* tetragonal PbGd4Se3 (No. 139): r2SCAN meta-GGA theoretical density 8.35 g/cm^3, E_hull (compound itself excluded from the hull) 1 meV per atom, E_coh per atom 5.01 eV per atom, Fermi-level density of states 0.40 per eV per atom
* monoclinic Bi4Th3O11I2 (No. 8): r²SCAN+rVV10 theoretical density 8.96 g/cm^3, E_hull (compound itself excluded from the hull) 58 meV per atom, E_coh per atom 5.72 eV per atom
* orthorhombic Sc2RhSn6 (No. 65): r2SCAN meta-GGA theoretical density 7.29 g/cm^3, E_hull (compound itself excluded from the hull) 24 meV per atom, E_coh per atom 4.11 eV per atom, Fermi-level density of states 0.48 per eV per atom
* monoclinic Li4CuTeO6 (No. 12): r2SCAN meta-GGA theoretical density 4.72 g/cm^3, E_hull (compound itself excluded from the hull) -5 meV per atom, E_coh per atom 4.18 eV per atom
* rhombohedral Ce2Pd6Zn11 (No. 166): GGA-PBE theoretical density 8.61 g/cm^3, E_hull (compound itself excluded from the hull) 31 meV per atom, E_coh per atom 2.74 eV per atom, Fermi-level density of states 0.91 per eV per atom
* rhombohedral TlSbTe2 (thallium antimony telluride) (No. 166): r2SCAN meta-GGA theoretical density 7.05 g/cm^3, E_hull (compound itself excluded from the hull) -24 meV per atom, E_coh per atom 2.54 eV per atom [expt.: density = 7.34 g/cm³ (X-ray density)]
* Ni4TeO8 (C2/m): r2SCAN meta-GGA theoretical density 5.78 g/cm^3, E_hull (compound itself excluded from the hull) 98 meV per atom, E_coh per atom 4.38 eV per atom
* hexagonal KLiMoO4 (lithium potassium molybdate) (No. 173): r2SCAN meta-GGA theoretical density 3.02 g/cm^3, E_hull (compound itself excluded from the hull) -3 meV per atom, E_coh per atom 5.08 eV per atom